{"compound": "La2NiRh4Sb3", "space_group": "P-4m2", "method": "r²SCAN", "μ_0M [T]": 0.046, "spin polarization at the Fermi level [%]": -38}
{"compound": "CaInNpCl6", "space_group": "P-31c", "method": "r2SCAN+U", "μ_0M [T]": 0.16}
{"compound": "Ag5Cu2F12", "space_group": "C2/m", "method": "r²SCAN", "μ_0M [T]": 0.17, "spin polarization at the Fermi level [%]": -19}
{"compound": "NaCoVSe3", "space_group": "P21/m", "method": "r²SCAN", "μ_0M [T]": 0.072, "spin polarization at the Fermi level [%]": -35}
{"compound": "KPt2F11", "space_group": "Ibam", "method": "r²SCAN", "μ_0M [T]": 0.097}
{"compound": "Rb4PdO4", "space_group": "C2/m", "method": "r²SCAN", "μ_0M [T]": 0.12, "spin polarization at the Fermi level [%]": -100}
{"compound": "Rb2NaHgF6", "space_group": "I4/mmm", "method": "r²SCAN", "μ_0M [T]": 0.069}
{"compound": "CaFe2Al", "space_group": "Pmma", "method": "r²SCAN", "μ_0M [T]": 0.74, "spin polarization at the Fermi level [%]": -22}
{"compound": "CsGaPu2Cl8", "space_group": "P2/m", "method": "r2SCAN+rVV10", "μ_0M [T]": 0.34}
{"compound": "Rb2VS3", "space_group": "Cmcm", "method": "r2SCAN+rVV10", "μ_0M [T]": 0.071}
{"compound": "FeRhF6", "space_group": "P-31c", "method": "r2SCAN+U", "μ_0M [T]": 0.61}
{"compound": "Zr3Ni8In", "space_group": "R3m", "method": "r²SCAN", "μ_0M [T]": 0.039, "spin polarization at the Fermi level [%]": 4}